crystal & system & theory & attractive force drawing Cl back to the surface after 8.37 fs [eV/Å] & attractive force drawing Cl back to the surface after 17.2 fs [eV/Å] & attractive force drawing Cl back to the surface after 25.15 fs [eV/Å] & attractive force drawing Cl back to the surface after 35.73 fs [eV/Å] & attractive force drawing Cl back to the surface after 47.66 fs [eV/Å] & attractive force drawing Cl back to the surface after 58.66 fs [eV/Å] \\
\hline
reconstructed clean monoclinic HfO$_2$(001) in which each replaced O then gave way to 2 Cl, at 2.8 per nm² & recoil ejection of Cl from the surface, T = 0 K, cell area A = 1.06 nm², E$_{recoil}$ = 7.568 eV, outward and ⊥ surface, Cl bound to 3 substrate Hf atoms, height −2.26 Å relative to the topmost atom, single trajectory & r2SCAN molecular dynamics & 1.24 & 2.11 & 2.33 & 1.92 & 1.41 & 1.15 \\